Calculated properties

Calculations on the initial uptake of tetrakis(tert-butoxo)hafnium after the inhibitor butanethiol (100 Pa; a layer with a one-molecule gap in each cell wherever it stays) on pair of bare Cu(111) and, as its reference, amorphous HfO2 with 6.7 OH/nm² (P_prec = 10 Pa) with transition-state theory on optB88-vdW//r²SCAN+rVV10 (no better than guessing on published processes) (remark: r2SCAN+rVV10 missed its lab check on sticking probabilities; first steps on ideal surfaces, not a film's selectivity; one patch of a glass that a learned potential made; this approach missed its lab check on selectivity; uptake on Cu(111) may be too high; uptake on HfO2 is rough) yield a log10 of the uptake rate on Cu(111) over that on HfO2 (150 °C) of -22.3 and a log10 of the uptake rate on Cu(111) over that on HfO2 (250 °C) of -19.0.